crystal; symmetry; method; result
Ba6PtAg; Amm2; r2SCAN+D3(BJ); density of states within about 0.2 eV of the Fermi level 1.027 states/eV per atom
Pb2SnSSeTe; Amm2, orthorhombic; HSE06; "density 7.126 g/cm³; mean distance to the nearest neighbour 2.890 Å; lattice constant a 6.183 Å; lattice constant b 6.181 Å; lattice constant c 18.83 Å; mean distance from Pb to its 6 nearest neighbours 3.127 Å"
Y4O4I3Br; Cm; HSE06+D3(BJ); mean electron effective mass 1.04 electron masses
InPdHf4; P2/m, monoclinic; r²SCAN; volume 20.7 Å³ per atom